TiN(111) capped by 1 ML O in the next-layer N positions, with one in three O bearing H, reaction C5H13O2Si* + H* → C3H8 + C2H6O2Si* at a full inhibitor layer of trimethoxy(propyl)silane (bound by Si(nPr)(OMe)3 + H* → SiC5H13O2* + CH4O; 1.8 per nm²), lateral cell area: 1.62 nm² by rev-vdW-DF2//r2SCAN+rVV10 (remark: r2SCAN+rVV10 missed its lab check on layers' densities and losses; the gaseous product is hardly bound there) → heat of reaction at the DFT energy level (ΔE), to adsorbed products 1.70 eV
the reaction SiBrCl2* → SiCl2* + Br* on Si-terminated tetragonal MoSi2(112) by optB88-vdW//rev-vdW-DF2 (remark: not checked against measurements) → reaction energy E$_{rxn}$, non-interacting separate adsorbates -0.30 eV
loss of one H atom from adsorbed CH$_{3}$N(C)CHCH(O)N(CH)CH$_{3}$ to the Co(0001) surface, leaving CH$_{3}$N(C)CH(O)CHN(C)CH$_{3}$* and H* by rev-vdW-DF2 (remark: not checked against measurements) → reaction energy E$_{rxn}$, non-interacting separate adsorbates -0.62 eV
H$_{2}$_ads → 2 H_ads on Mo(110) (preadsorbed Cp, 1.7 nm⁻²), simulation cell of 1.75 nm² in the surface plane by RPBE//rev-vdW-DF2 (remark: not checked against measurements) → reaction energy E$_{rxn}$, non-interacting separate adsorbates -0.77 eV
Si$_{3}$N$_{4}$ in the amorphous state, reaction Si-N + HCl → Si-Cl + H-N of one molecule with one Si-N bond, one bond chosen for a low-lying TS, d(Si–N) = 1.65 Å, ∠Si–N–Si = 118° and 132° from this bond, 4 N on the attacked Si, 3 Si on the leaving N by PBE0-D3(BJ) on r2SCAN+rVV10 geometries (remark: the same calculation in r2SCAN+rVV10 missed its lab check on reaction energies; a learned potential made the glass; the molecule falls apart with no barrier; the attacked bond doesn't fully break) → energy change on reaction, starting from the free gas and the gas-free glass (negative when favoured) -0.32 eV
the reaction O2* → 2 O* on Ir(211) by optB88-vdW//rev-vdW-DF2 (remark: not checked against measurements) → reaction energy E$_{rxn}$, non-interacting separate adsorbates -2.71 eV
2×1-reconstructed Si(100) with both atoms of each dimer terminated by one H apiece, reaction SnCl4 → SnCl3* + Cl* (opening one of the surface's Si-Si bonds), lateral cell area: 1.18 nm² by ωB97M-V//r2SCAN+rVV10 (remark: not checked against measurements; other bonds change too) → reaction energy from the separated reactants to the adsorbed products -1.07 eV
surface reaction CH$_{3}$CH$_{2}$CH_ads → CH$_{3}$CH$_{2}$C_ads + H_ads on C54-type TiSi$_{2}$(131) terminated by both Si and Ti atoms (axis convention a < b < c) by r2SCAN+rVV10//rev-vdW-DF2 (remark: not checked against measurements) → reaction energy E$_{rxn}$, non-interacting separate adsorbates 0.24 eV
pristine W(110), reaction Mo(CO)6 → Mo(CO)5* + CO* at a full inhibitor layer of benzotriazole (bound by benzotriazole → C6H5N3*; 2.0 per nm²), less one molecule per cell,, lateral cell area: 1.48 nm² by rev-vdW-DF2//r2SCAN+rVV10 (remark: not checked against measurements; other bonds change too) → reaction energy from the separated reactants to the adsorbed products -5.02 eV
surface dissociation step PH$_{2}$* + * → PH* + H* on Al/Ni-terminated NiAl(110) by r2SCAN+rVV10//rev-vdW-DF2 (remark: not checked against measurements) → reaction energy E$_{rxn}$, non-interacting separate adsorbates -0.68 eV
α-cristobalite SiO2(101) with 4.9 single silanols per nm², reaction O-Hf(NEtMe)3* → O-Hf(NEtMe)(NMeCHMe)* + HNEtMe (hydrogen transfer between ligands; following O-H* + Hf(NEtMe)4 → O-Hf(NEtMe)3* + HNEtMe; the grafted Hf is bonded to one O and one OH of the surface), 1.63 nm² cell by RPBE//r2SCAN+rVV10 (remark: not checked against measurements) → ΔE$_{r}$ at the best site identified, products at infinite separation 1.17 eV
loss of one H atom from adsorbed NH$_{2}$NH to the Rh(211) surface, leaving NHNH* and H* by RPBE//rev-vdW-DF2 (remark: not checked against measurements) → reaction energy E$_{rxn}$, non-interacting separate adsorbates 0.01 eV
Ru(0001) with 4.0 F/nm² on the terrace, etch step *RuF5 + *F → RuF6(g) (the Ru is an adatom, and takes F from the terrace), lateral cell area of 1.01 nm² by rev-vdW-DF2//r2SCAN+rVV10 (remark: not checked against measurements) → reaction energy to the adsorbed product in its lowest form found 1.25 eV
SiCO glass without hydrogen (carbon content 9 at.%, represented by Si$_{42}$C$_{10}$O$_{64}$), reaction Si-O + H2O → Si-OH + H-O of one molecule with one Si-O bond, for cleavage of one 1.68 Å bond chosen for its low transition- and final-state energies, with attack on Si bound to 3 O and 1 C, the leaving O bridging 2 Si at 125° by rev-vdW-DF2 on r2SCAN+rVV10 geometries (remark: the same calculation in r2SCAN+rVV10 missed its lab check on reaction energies; the glass is a bond-switching model) → energy change on reaction, starting from the free gas and the gas-free glass (negative when favoured) -1.18 eV
surface dissociation step AlI$_{2}$* + * → AlI* + I* on Al/Co-terminated CoAl(110) by optB88-vdW//rev-vdW-DF2 (remark: this method puts whole depositions too far uphill; a bond is so stretched that an adsorbate may be little more than its pieces) → reaction energy E$_{rxn}$, non-interacting separate adsorbates -0.17 eV
H/Si(001)-(2×1), H-covered everywhere but the reaction site, reaction SiH2Cl* → SiH* + HCl(g) (elimination from an adsorbed fragment; the group's Cl leaves with one of its own H atoms) at the two atoms of one dimer (Ge-SiH2Cl and Ge-H), 2.36 nm² slab cell by HSE06-D3(BJ)//r2SCAN+rVV10 (remark: not checked against measurements) → net reaction energy to the desorbed, separated products 2.74 eV, reaction energy ΔE before by-product desorption, products adsorbed 2.45 eV, E$_{des}$ of the gaseous product 0.28 eV
dissociation of adsorbed SiBrCl$_{2}$ into SiCl$_{2}$* and Br* on Si-terminated t-WSi$_{2}$(112) (tetragonal) by r2SCAN+rVV10//rev-vdW-DF2 (remark: not checked against measurements) → reaction energy E$_{rxn}$, non-interacting separate adsorbates -0.51 eV
AlN(0001) with θ(NH$_{2}$) = 0.75 and θ(NH$_{3}$) = 0.25 per top-layer Al atom, reaction N-H* + Ru(EtCp)(dmpd) → N-Ru(EtCp)* + Hdmpd (Ru(EtCp)(dmpd) = (2,4-dimethylpentadienyl)(ethylcyclopentadienyl)ruthenium), lateral cell area: 1.00 nm² by optB88-vdW//r2SCAN+rVV10 (remark: not checked against measurements; the polar slab has an unscreened field) → E(separated products) − E(separated reactants) 0.27 eV
CH$_{3}$Cl* → CH$_{3}$* + Cl* on Ru/Si-terminated RuSi(110) with the CsCl structure by RPBE//rev-vdW-DF2 (remark: not checked against measurements) → reaction energy E$_{rxn}$, non-interacting separate adsorbates -0.35 eV
CHOH* dissociation into CH* and OH* on the Al/Rh-terminated RhAl(110) surface by RPBE//rev-vdW-DF2 (remark: not checked against measurements) → reaction energy E$_{rxn}$, non-interacting separate adsorbates -0.19 eV
surface dissociation step Hf(NH)Br* + * → HfNBr* + H* on Hf/N-terminated HfN(100) by RPBE//rev-vdW-DF2 (remark: this method puts whole depositions too far uphill; the program warned about an electronic state) → reaction energy E$_{rxn}$, non-interacting separate adsorbates 0.36 eV
surface reaction B2(ads) → 2 B(ads) on Si-terminated PtSi(011) (lattice constants b < a < c) by RPBE//rev-vdW-DF2 (remark: not checked against measurements) → reaction energy E$_{rxn}$, non-interacting separate adsorbates 0.49 eV
reaction NH* + O* → OH* + N* on Si-terminated TaSi$_{2}$(10-12) by r2SCAN+rVV10//rev-vdW-DF2 (remark: not checked against measurements; the surface itself rearranges) → reaction energy E$_{rxn}$, non-interacting separate adsorbates 0.93 eV
a-HfO$_{2}$ with an OH site density of 6.7 sites/nm², reaction O-[C5H13O2Si]* + MoO2Cl2 → O-MoOCl2(O[C5H13O2Si])* at a full inhibitor layer of trimethoxy(propyl)silane (bound by Si(nPr)(OMe)3 + H* → SiC5H13O2* + CH4O; 2.5 per nm²), lateral cell area: 1.19 nm² by r2SCAN+rVV10 (remark: not checked against measurements; one patch of a glass that a learned potential made) → reaction energy from the separated reactants to the adsorbed products -0.37 eV
reaction SiCl2I* → SiCl2* + I* on Si-terminated ZrSi2(021) (axes c < a < b) by RPBE//rev-vdW-DF2 (remark: not checked against measurements) → reaction energy E$_{rxn}$, non-interacting separate adsorbates -0.93 eV
a-Al$_{2}$O$_{3}$ with an OH site density of 7.2 sites/nm², reaction MoCl5 → MoCl5* (between the inhibitors) at a full inhibitor layer of bis(dimethylamino)dimethylsilane (bound by SiMe2(NMe2)2 + H* → SiC4H12N* + C2H7N; 1.8 per nm²), lateral cell area: 1.11 nm² by optB88-vdW//r2SCAN+rVV10 (remark: not checked against measurements; one patch of a glass that a learned potential made; the slab has a lower form) → reaction energy from the separated reactants to the adsorbed products -1.77 eV
clean GaN(10-10), reaction Be (adatom) + Ga (top layer) → Be (top layer) + Ga (adatom) (an adatom's exchange into the top layer), 1.32 nm² cell by RPBE//r2SCAN+rVV10 (remark: not checked against measurements) → reaction energy ΔE -2.25 eV
the reaction Al(N(CH3)2)(dmap)* → Al(dmap)* + N(CH3)2* on Al-terminated θ-CuAl2(001), dmap: 1-dimethylamino-2-propoxide by rev-vdW-DF2 (remark: this method puts whole depositions too far uphill) → reaction energy E$_{rxn}$, non-interacting separate adsorbates 0.27 eV
dissociation of adsorbed CH into adsorbed C and H atoms on the Co/Si-terminated CoSi$_{2}$(110) surface by RPBE//rev-vdW-DF2 (remark: not checked against measurements) → reaction energy E$_{rxn}$, non-interacting separate adsorbates 0.96 eV
W native oxide, modeled as a-WO$_{3}$ with 4.1 OH/nm², reaction [C4H10O3P]* + Ru(tmm)(CO)3 → [C4H10O3P]Ru(tmm)(CO)2* + CO (Ru(tmm)(CO)3 = tricarbonyl(trimethylenemethane)ruthenium) at a full inhibitor layer of butylphosphonic acid (bound by BuPO3H2 + OH* → PC4H10O3* + H2O; 1.4 per nm²), lateral cell area: 1.46 nm² by rev-vdW-DF2//r2SCAN+rVV10 (remark: not checked against measurements; may be too low, as electrons probably enter the slab's coarsely sampled conduction band; one patch of a glass that a learned potential made) → reaction energy from the separated reactants to the adsorbed products 1.07 eV
the reaction HF* → F* + H* on Si-terminated Mo5Si3(110) by RPBE//rev-vdW-DF2 (remark: not checked against measurements) → reaction energy E$_{rxn}$, non-interacting separate adsorbates -1.30 eV
amorphous SiBCN with 8% H (modelled as Si28B24N54C8H10), reaction B-N + H2 → B-H + H-N of one molecule with one B-N bond, at one 1.55 Å bond picked for a low transition state, with the attacked B bonded to 3 N, and the leaving N to 2 B and 1 Si at angles of 105° and 118° to the bond by r2SCAN on r2SCAN+rVV10 geometries (remark: the same calculation in r2SCAN+rVV10 missed its lab check on reaction energies; the glass is a bond-switching model; this glass's gap and easiest reactions may be those of defects) → energy change on reaction, starting from the free gas and the gas-free glass (negative when favoured) -1.11 eV